Calculated properties

| formula | symmetry | method | magnetic moment [Bohr magnetons per atom] |
|---|---|---|---|
| tetragonal FeGeOS | P4/nmm | LDA (VWN) | 0.8 |